1. tetragonal intermetallic HfTaMn$_{2}$ (space group P4/mmm): DFT (r2SCAN) optical reflectance for 589 nm light 52.91 %, index of refraction at 193 nm 1.442
2. cubic intermetallic NbCo$_{4}$Cu (space group F-43m): OFR2 (remark: doubtful) optical reflectance for 589 nm light 60.92 %, index of refraction at 589 nm 3.293, optical extinction coefficient at a wavelength of 589 nm 3.908, index of refraction at 193 nm 0.822, optical extinction coefficient at a wavelength of 193 nm 2.165
3. orthorhombic AgCuAuInBi$_{2}$ (space group Pmm2), 1:1 superlattice: DFT (r2SCAN) optical reflectance for 589 nm light 71.00 %, index of refraction at 589 nm 1.985, optical extinction coefficient at a wavelength of 589 nm 4.298, index of refraction at 193 nm 0.854, optical extinction coefficient at a wavelength of 193 nm 1.842
4. GeS2 (space group P42/nmc): G0W0+BSE optical reflectance for 589 nm light 17.98 %, index of refraction at 589 nm 2.473 [experiment: GeS2 (amorphous): refractive index 2.1635 (at 532 nm)]